Computed values

With transition-state theory on r2SCAN+rVV10, we obtain for NH3 adsorbed on clean Ru(0001) (1.01 nm² periodic slab model) a k_B T² d ln k_des/dT for molecular desorption at 250 °C of 1.17 eV, a lg(A/s⁻¹) for desorption of the undissociated molecule, T = 250 °C of 15.5, a lg(k_des/s⁻¹), molecular desorption, T = 150 °C of 1.5, a lg(k_des/s⁻¹), molecular desorption, T = 250 °C of 4.2, a lg(k_des/s⁻¹), molecular desorption, T = 350 °C of 6.0 and a lg(k_des/s⁻¹), molecular desorption, T = 450 °C of 7.3.
With HSE06 ΔSCF on r2SCAN+rVV10 geometries, we obtain for a surface Hf atom (bonded to 6 O, and to N of the adsorbate; 1.8 Å below the adsorbate-free surface's top heavy atom) beside intact adsorbed trisilylamine on hydroxylated m-HfO₂(-111) slab with 2.3 singly coordinated and 2.3 bridge-bonded OH groups per nm² of surface (coverage 0.76 × 10¹⁴ cm⁻²) (remark: its lab check passed, but had no case like this; its calibration, in a metal, may not carry over; less sure for a transition metal in a compound) a Hf 4f7/2 core ionization energy (relative to the vacuum level of the surface with no adsorbate, calibrated using one experimental peak) of 21.32 eV.
With transition-state theory on HSE06-D3(BJ)//r2SCAN+rVV10 with a ωB97M-V cluster correction, we obtain for the etch step (*Ge)(*Si)GeCl2 + HCl(g) → (*Si)GeCl3 + *GeH (HCl breaking the Ge-Ge back bond; once the site has reacted with 1 Cl2) on chlorine-passivated Si₀.₅Ge₀.₅(100)-2×1 surface with a single Cl bonded to every dimer atom (at the Ge that starts bonded to Cl at 2.18, Cl at 2.27, Si at 2.44 and Ge at 2.52 Å, whose 2.52 Å bond breaks, 1.22 nm² cell) (remark: r2SCAN+rVV10 missed its lab check on barriers; includes the strain of a crowded layer; one random arrangement of the alloy) a log10(r/s⁻¹) for barrier crossing per vacant site from the gas at 1 Torr and 25 °C of -23.4, a log10(r/s⁻¹) for barrier crossing per vacant site from the gas at 1 Torr and 250 °C of -11.8, a log10(r/s⁻¹) for barrier crossing per vacant site from the gas at 1 Torr and 600 °C of -5.5 and a log10 of the forward rate constant (s⁻¹) at 25 °C, starting from the adsorbed reactant of -16.8.
Calculations on diffusion of the Al vacancy along the (112)[1-10] symmetric tilt grain boundary in θ-CuAl2 with r2SCAN (remark: not checked against measurements) yield a migration barrier along [1-10] of 1.12 eV, a migration barrier along [11-1] of 1.12 eV, a migration barrier along the easiest direction, referenced to bulk of 0.56 eV and a migration barrier in the easiest direction minus the bulk's, plus the segregation energy of -0.68 eV.
Calculations on HCl-adsorbed Si(100) (θ = 6.8 HCl/nm², clean starting surface: p(2×2), buckled dimers) (in-plane supercell area: 1.18 nm2) with r2SCAN+rVV10 (remark: a rebuilt layer, which a real surface needn't reach) yield a Q_Bader (mean) of added H bound to 1 Si of -0.65 e and a r(H-Si), average bond length for added H atoms bonded to 1 Si of 1.484 Å.
Calculations on C at the O position adjacent to Zr at the Al position in corundum (alumina) (q = -1, point group C1) with RPBE at r2SCAN's lattice yield a mean C–Al distance (defect C to 2 Al neighbours) of 1.866 Å.
Calculations on a surface Ti atom (bonded to 3 O, and to 2 F and Cl of the adsorbate; 1.2 Å above the adsorbate-free surface's top heavy atom) beside reacted ClF3 (split into Cl (on Ti), 2 × F (on Ti) and HF (with H from the slab, with no bond to the surface)) on TiN(111) slab capped by a complete O plane in place of the next N plane, with one O–H bond per three capping O atoms (coverage 1.08 × 10¹⁴ cm⁻²) with r2SCAN ΔSCF on r2SCAN+rVV10 geometries (remark: its lab check passed, but had no case like this; an idealized termination; other products may be lower) yield a Ti 2p3/2 relative binding energy (substrate line set to zero) of 2.03 eV, an initial-state part of BE(Ti 2p3/2) − BE(substrate Ti 2p3/2) of 1.77 eV and a ΔBE_final(Ti 2p3/2) vs. substrate peak of 0.26 eV.
Calculations on the gas-phase dissociative electron attachment e⁻ + TeMe(CF3) → TeMe + CF3⁻ with PBE0-D3(BJ)//ωB97X-D3(BJ) (remark: not checked against measurements) yield an E_th (thermochemical, 0 K) of 0.65 eV.
With LAK ΔSCF on r2SCAN geometries, we obtain for an O atom (neighbours Zn at 1.98 Å (which has 4 O), Zn at 2.18 Å (4 O), In at 2.21 Å (6 O), In at 2.25 Å (6 O); 1.75 Å from the defect) at an O vacancy holding one H (charge +1; as H on metal; the missing O was bonded to 1 In, 1 Ga and 2 Zn; nearest metals Ga at 1.9 Å, Zn at 2.0 Å, In at 2.1 Å, Zn at 2.6 Å and Ga at 3.5 Å) in amorphous InGaZnO4 (cooled at 270 K/ps) (remark: not checked against measurements; a learned potential made the glass; without the cell's charged background, about 0.2 eV higher per unit of positive charge) an O 1s core-level binding energy shift relative to the O average in the defect-free film of -0.32 eV.
With r2SCAN+rVV10//rev-vdW-DF2, we obtain for the MoO(C₂H₅)F₃* + H* → MoOF₃* + C₂H₆* step on the (110) surface of Mo (remark: this method puts whole depositions too far uphill) a Δ_rE for separately adsorbed species of 0.29 eV.
With r2SCAN + T-matrix and Boltzmann transport, we obtain for P at the Sn position in cassiterite (tin dioxide) (defects of charge +1, no scattering by free electrons or holes, mean over crystal directions) (remark: this method missed its lab check on dopants that give free carriers; the defect's scattering is probably a little low) a defect density required to reduce the lattice thermal conductivity by 10% at 300 K of 3.1e+19 cm⁻³ and a defect density required to reduce the lattice thermal conductivity by 50% at 300 K of 4.7e+20 cm⁻³.
Calculations on the reaction HfCpCl3 → Hf(C5H5)Cl2* + Cl* (HfCpCl3 = trichloro(cyclopentadienyl)hafnium) at a full inhibitor layer of aniline (bound by aniline → C6H6N* + ½ H2; 5.4 per nm²), less one molecule per cell, on clean Cu(111) (surface cell area 1.48 nm², p = 10 Pa) with transition-state theory on rev-vdW-DF2//r2SCAN+rVV10 (remark: not checked against measurements; with estimated vibrations) yield an Arrhenius activation energy of the reaction from the adsorbed state at 250 °C of 2.19 eV, a log10 of the first-order rate constant for reaction of the adsorbed species, in s⁻¹, at 250 °C of -8.4, a log k_b (base 10, backward reaction, s⁻¹) at 250 °C of -1.0 and a log10 of the site-normalised forward rate (s⁻¹) at 250 °C, reverse step neglected of -18.1.